Computed values

RPBE at r²SCAN's lattice run on bixbyite In₂O₃ in Ia3̄, Ge_In-N_O, charge state +3, C1 symmetry finished: bond length N-O (at the defect) = 1.359 Å
r²SCAN run on theta-Al2O3 in C2/m, N on O's site, charge +2, at a 3-fold site of O, C1 symmetry finished: bond length N-O (at the defect) = 1.399 Å, net spin moment = 1 μB